DFT results

a-SiCN:H (39 at.% H, Si36N22C28H54), reaction Si-CH3 + HCl → Si-Cl + CH4 of one molecule with one Si-CH3 bond, for one 1.87 Å Si–C bond selected for low transition-state energy, attacked Si coordinated by 1 N and 3 C, leaving C by 3 H and 1 Si, at 111°, 111° and 112° to the breaking bond; rev-vdW-DF2 on r2SCAN+rVV10 geometries (remark: the same calculation in r2SCAN+rVV10 missed its lab check on reaction energies; the glass is a bond-switching model); net reaction energy (zero at infinitely separated molecule and glass, byproduct evolved as free gas, exothermic negative) -1.25 eV
amorphous TiSi2O6, reaction Ti-O + H2O → Ti-OH + H-O of one molecule with one Ti-O bond, at one 1.79 Å bond picked as typical, with the attacked Ti bonded to 4 O, and the leaving O to 1 Si and 1 Ti at an angle of 165° to the bond; r2SCAN on r2SCAN+rVV10 geometries (remark: the same calculation in r2SCAN+rVV10 missed its lab check on reaction energies; a learned potential made the glass; other bonds change too; the search is unsure in glasses with a metal; the attacked bond doesn't fully break; counted from a lower form of the glass); energy change on reaction, starting from the free gas and the gas-free glass (negative when favoured) 0.22 eV
the reaction SiCl* → Cl* + Si* on Cu(111); r2SCAN+rVV10//rev-vdW-DF2 (remark: not checked against measurements); ΔEr (each adsorbed species calculated separately) 0.13 eV
W (110), bare, reaction SiH2I2 → SiH2I* + I* at a full inhibitor layer of (dimethylamino)trimethylsilane (bound by SiMe3(NMe2) → SiC5H14N* + ½ H2; 2.0 per nm²), A = 1.48 nm² per cell; r2SCAN+rVV10 (remark: not checked against measurements; other bonds change too; the inhibitors move aside, over an unknown barrier); reaction energy from the separated reactants to the adsorbed products -4.00 eV
amorphous SiO2 surface bearing 4.1 OH groups per nm², reaction O-H* + Hf(NMe2)4 → O-Hf(NMe2)3* + HNMe2 (Hf(NMe2)4 = tetrakis(dimethylamido)hafnium) at a full inhibitor layer of butyltrihydroxysilane (bound by Si(nBu)(OH)3 + H* → SiC4H11O2* + H2O; 2.8 per nm²), A = 1.45 nm² per cell; optB88-vdW//r2SCAN+rVV10 (remark: not checked against measurements; one patch of a glass that a learned potential made; the slab has a lower form); reaction energy from the separated reactants to the adsorbed products -1.41 eV
amorphous InGaZnO4 with 6.9 OH groups per square nanometer, reaction O-Hf(NMe2)3* + H2O → O-Hf(NMe2)2(OH)* + HNMe2 (co-reactant's ligand exchange; following O-H* + Hf(NMe2)4 → O-Hf(NMe2)3* + HNMe2; the grafted Hf is bonded to one O and one OH of the surface), A = 1.16 nm² per surface cell; rev-vdW-DF2//r2SCAN+rVV10 (remark: not checked against measurements; one patch of a glass that a learned potential made; other bonds change too); overall reaction energy, from separated reactants to separated products -0.88 eV; product-complex energy relative to the separated reactants (products adsorbed, not yet desorbed) -1.62 eV; product desorption energy 0.74 eV
the reaction Ti(N(CH3)2)2(C2H5)Cl* + H* → Ti(N(CH3)2)2Cl* + C2H6* on Al-terminated Al3Ti(110); RPBE//rev-vdW-DF2 (remark: this method puts whole depositions too far uphill); ΔEr (each adsorbed species calculated separately) -1.51 eV
scission of surface-bound CC(CF3)O into surface-bound CF3CO and a carbon adatom on Ru(0001); optB88-vdW//rev-vdW-DF2 (remark: not checked against measurements); ΔEr (each adsorbed species calculated separately) -0.08 eV
SiH2I2(ads) → SiH2I(ads) + I(ads) on C54-TiSi2(131) (Si/Ti termination, a < b < c); optB88-vdW//rev-vdW-DF2 (remark: not checked against measurements; an adsorbate has partly split); ΔEr (each adsorbed species calculated separately) -1.10 eV
reaction EtCpH* → (EtCp)* + H* on Al-terminated RuAl(100), EtCpH: 1-ethylcyclopentadiene; RPBE//rev-vdW-DF2 (remark: not checked against measurements); ΔEr (each adsorbed species calculated separately) -0.20 eV
SiF2CH3(ads) → SiFCH3(ads) + F(ads) on Ni-terminated δ-Ni2Si(100) (axes b < a < c); r2SCAN+rVV10//rev-vdW-DF2 (remark: not checked against measurements); ΔEr (each adsorbed species calculated separately) 0.57 eV
amorphous Al2O3 surface bearing 7.2 OH groups per nm², reaction O-H* + Hf(NEtMe)4 → O-Hf(NEtMe)3* + HNEtMe (Hf(NEtMe)4 = tetrakis(ethylmethylamido)hafnium), A = 2.22 nm² per cell; ωB97M-V//r2SCAN+rVV10 (remark: not checked against measurements; one patch of a glass that a learned potential made; the slab has a lower form); reaction energy from the separated reactants to the adsorbed products -2.04 eV; energy of the separated products relative to the separated reactants -1.92 eV; by-product desorption energy 0.12 eV
CHCCHCC(ads) → CHCCH(ads) + C2(ads) on Mo(110); optB88-vdW//rev-vdW-DF2 (remark: not checked against measurements); ΔEr (each adsorbed species calculated separately) -0.46 eV
bond scission in SiHF* yielding SiF* + H* on hexagonal MoSi2(10-11) terminated by Si atoms; optB88-vdW//rev-vdW-DF2 (remark: not checked against measurements); ΔEr (each adsorbed species calculated separately) -0.33 eV
CH2NC(CH3)NC* + O* → CHNC(CH3)NC* + OH* on Co(0001); optB88-vdW//rev-vdW-DF2 (remark: not checked against measurements); ΔEr (each adsorbed species calculated separately) 0.08 eV
reaction Ta((CH3)3CN)(N(CH3)2)2(NH3)* → Ta((CH3)3CN)(HN(CH3)2)(N(CH3)2)(NH2)* on N-terminated ε-TaN(10-11); r2SCAN+rVV10//rev-vdW-DF2 (remark: this method puts whole depositions too far uphill); ΔEr (each adsorbed species calculated separately) -0.31 eV